{"formula": "ZnMgSe2", "sg": "No. 31", "xc": "HSE06", "calculated least direct gap [eV]": 2.98}
{"formula": "cobalt sesquioxide", "sg": "No. 119", "xc": "r2SCAN+U+rVV10", "calculated least direct gap [eV]": 1.56}